First-principles data

[harmonic transition-state theory on optB88-vdW//rev-vdW-DF2] the reaction Ir(CH2CHCH2)3* + O* → Ir(CH2CHCH2)2(CH2CCH2)* + OH* on Ir(111) precovered with 7.4 O per nm², 1.61 nm² cell (remark: the same calculation in rev-vdW-DF2 missed its lab check on clean surfaces' barriers; the barrier may be too low, as DFT didn't follow the whole path; may be too fast, as any rise to the separated fragments isn't counted): log10 k_fwd (s⁻¹ per site, unit coverages) at 200 °C = 7.0, log10 k_fwd (s⁻¹ per site, unit coverages) at 300 °C = 7.9, log10 k_fwd (s⁻¹ per site, unit coverages) at 400 °C = 8.6
[B3LYP-D4/C-PCM] wet-etch step in which HF in water breaks the Zn-Se bond of the ZnSe cluster model Zn(OH)(H2O)2-SeH, 3 further explicit waters, etchant at 1 mol/L, a path on which the metal first binds the new group (remark: this method missed its lab check; the metal has fewer neighbors than in many solids, so may react far more easily than its film; the metal may hold too few waters; ωB97M-V's barriers on metals are below measured ones): rise in G at 25 °C evaluated between the same two points as the ωB97M-V barrier = 62.4 kJ mol⁻¹
[r²SCAN on HSE06 geometries] 4H-silicon carbide, C antisite on the Si site next to C-site S, 4H polytype, charge +1, spin 1/2, on the hexagonal site of C and the quasi-cubic site of Si, about Cs symmetry, nucleus: Si with 4 C at 1.87 to 1.89 Å, 2.61 Å from the atom with the most spin, mean of 2 alike (remark: the isotropic part lacks core polarization): isotropic part of the ²⁹Si hyperfine tensor = -56.0 MHz, axial component b of the ²⁹Si hyperfine tensor (A∥ = a + 2b) = -2.90 MHz
[r²SCAN+rVV10//rev-vdW-DF2] the reaction PF2* → PF* + F* on Rh(100) (remark: not checked against measurements): ΔE of reaction with adsorbates at infinite separation = -0.77 eV
[r²SCAN molecular dynamics] α-cristobalite SiO2(101) with 4.9 single silanols per nm², after adding 2.5 HF per nm², one impact of a neutral 25 eV Ar atom, incident along the normal, aimed at a point 0.1 Å from the highest Si atom, on a line that passes 0.65 Å from F 0.4 Å above the top and 0.10 Å from Si 1.1 Å below the top, slab at 0 K, at the moment of the greatest force on the projectile (remark: the total energy wasn't well conserved; one trajectory, not a mean): kinetic energy E_kin of the bombarding particle = 12.82 eV
[DFT-r2SCAN] HfZrO4 in Pc, C on O's site next to Sr on Hf's site, polar orthorhombic phase, Hf and Zr in alternate (001) planes, charge -2, at a 4-fold site of O, C1 symmetry, atom: the defect's C, with 1 O, 2 Zr, 1 Hf and 1 Sr as neighbours: largest eigenvalue of the on-site force-constant matrix (all other atoms held fixed) = 31.1 eV/Å², on-site force constant along the intermediate principal axis (all other atoms fixed) = 14.8 eV/Å², smallest eigenvalue of the on-site force-constant matrix with all other atoms held fixed = 11.1 eV/Å²
[HSE06 on r²SCAN+rVV10 geometries] 6-layer stack of WSe2 in AbA BcB CaC AbA BcB AbA stacking, sites lettered from the bottom, anions in capitals (remark: not checked against measurements): theoretical energy gap = 1.57 eV
[r²SCAN with HSE06 band edges] MgZnO2 in Pmc21, Zn-site Sc, an ordered alloy, in the growth that favours it most, with chemical potentials relative to the elements of -4.73 eV for Sc and 0 eV for Zn (remark: the host itself is unstable; the chemical potentials are unsure; not checked against measurements): defect formation energy at the valence band maximum (q = +1) = -2.37 eV, defect formation energy at mid-gap = -0.44 eV